r²SCAN run on Rb₂ZrF₆ (rubidium zirconium fluoride) [Cmcm, #63] finished: average QTAIM charge of Rb = 0.91 e, average QTAIM charge of Zr = 2.88 e, average QTAIM charge of F = -0.79 e
r²SCAN run on ordered Mg₀.₅Hg₀.₅S [Pmc2₁, #26] finished: average QTAIM charge of Mg = 1.68 e, average QTAIM charge of Hg = 0.60 e, average QTAIM charge of S = -1.14 e
r²SCAN run on CaAu₂Ge₂ (calcium gold germanide) [I4/mmm, #139] finished: average QTAIM charge of Ca = 1.48 e, average QTAIM charge of Au = -0.91 e, average QTAIM charge of Ge = 0.17 e
r²SCAN run on BaIrF₆ (barium iridium fluoride) [R3̄m, #166] finished: average QTAIM charge of Ba = 1.79 e, average QTAIM charge of Ir = 2.16 e, average QTAIM charge of F = -0.66 e
r²SCAN run on YAuZn [P-62m] finished: average QTAIM charge of Y = 1.75 e, average QTAIM charge of Au = -1.66 e, average QTAIM charge of Zn = -0.09 e
r²SCAN run on NaCu(SO₄)₂ [C2/m, #12] finished: average QTAIM charge of Na = 0.92 e, average QTAIM charge of Cu = 1.58 e, average QTAIM charge of S = 4.08 e, average QTAIM charge of O = -1.33 e
r²SCAN run on MgRuSb (magnesium ruthenium antimonide) [Pnma, #62] finished: average QTAIM charge of Mg = 1.60 e, average QTAIM charge of Ru = -1.04 e, average QTAIM charge of Sb = -0.56 e
r²SCAN run on BaPd₉Ge₂ (barium palladium germanide) [I4₁/amd, #141] finished: average QTAIM charge of Ba = 1.33 e, average QTAIM charge of Pd = -0.25 e, average QTAIM charge of Ge = 0.45 e
r²SCAN run on Y₃SbS₂ [P3̄m1, #164] finished: average QTAIM charge of Y = 1.72 e, average QTAIM charge of Sb = -1.75 e, average QTAIM charge of S = -1.71 e
r²SCAN+rVV10 run on C18H17N3O [P21/m] finished: average QTAIM charge of C = 0.21 e, average QTAIM charge of H = 0.09 e, average QTAIM charge of O = -1.27 e, average QTAIM charge of N = -1.31 e
r²SCAN run on Sc₄SnAsSe₂ [P2/m, #10] finished: average QTAIM charge of Sc = 1.61 e, average QTAIM charge of Sn = -1.69 e, average QTAIM charge of As = -1.80 e, average QTAIM charge of Se = -1.46 e
r²SCAN run on Y3ScAu2 [Pmc21] finished: average QTAIM charge of Y = 1.49 e, average QTAIM charge of Sc = 1.37 e, average QTAIM charge of Au = -2.92 e
r²SCAN+rVV10 run on C13H7ClN2O2 [P-1] finished: average QTAIM charge of C = 0.34 e, average QTAIM charge of H = 0.10 e, average QTAIM charge of O = -1.20 e, average QTAIM charge of N = -1.28 e, average QTAIM charge of Cl = -0.24 e
r²SCAN run on intermetallic La₃Zn₄Sn₂ [C2/m, #12] finished: average QTAIM charge of La = 1.45 e, average QTAIM charge of Zn = -0.50 e, average QTAIM charge of Sn = -1.18 e
r²SCAN+U run on SrFeF₅ (strontium iron fluoride) [C2/c, #15] finished: average QTAIM charge of Sr = 1.75 e, average QTAIM charge of Fe = 2.16 e, average QTAIM charge of F = -0.78 e
r²SCAN run on intermetallic V₆WMo₂ [Fmmm, #69] finished: average QTAIM charge of V = 0.27 e, average QTAIM charge of W = -0.61 e, average QTAIM charge of Mo = -0.51 e
r²SCAN+rVV10 run on Cs₄RaCl₆ (cesium radium chloride) [R3̄c, #167] finished: average QTAIM charge of Cs = 0.86 e, average QTAIM charge of Ra = 1.59 e, average QTAIM charge of Cl = -0.84 e
r²SCAN run on BiRhS (bismuth rhodium sulfide) [P2₁3, #198] finished: average QTAIM charge of Bi = 0.72 e, average QTAIM charge of Rh = -0.04 e, average QTAIM charge of S = -0.68 e
r²SCAN run on SrBe₂Si₂O₇ [Pmn2₁, #31] finished: average QTAIM charge of Sr = 1.72 e, average QTAIM charge of Be = 1.76 e, average QTAIM charge of Si = 3.32 e, average QTAIM charge of O = -1.70 e
r²SCAN+rVV10 run on CsTl₂AcCl₆ (cesium thallium actinium chloride) [R3, #146] finished: average QTAIM charge of Cs = 0.88 e, average QTAIM charge of Tl = 0.75 e, average QTAIM charge of Ac = 2.25 e, average QTAIM charge of Cl = -0.77 e
r²SCAN+rVV10 run on C₁₃H₁₉N₅O₃ [P1̄, #2] finished: average QTAIM charge of C = 0.66 e, average QTAIM charge of H = 0.09 e, average QTAIM charge of O = -1.25 e, average QTAIM charge of N = -1.32 e
r²SCAN+U run on Li₃Fe₂GaO₆ (lithium iron gallium oxide) [P3̄m1, #164] finished: average QTAIM charge of Li = 0.90 e, average QTAIM charge of Fe = 1.87 e, average QTAIM charge of Ga = 1.95 e, average QTAIM charge of O = -1.40 e
r²SCAN+rVV10 run on Y₈C₃S [R3̄m, #166] finished: average QTAIM charge of Y = 1.22 e, average QTAIM charge of C = -2.45 e, average QTAIM charge of S = -1.82 e
r²SCAN+rVV10 run on LiTlSn₂I₆ (lithium thallium tin iodide) [R3, #146] finished: average QTAIM charge of Li = 0.91 e, average QTAIM charge of Tl = 0.59 e, average QTAIM charge of Sn = 0.98 e, average QTAIM charge of I = -0.58 e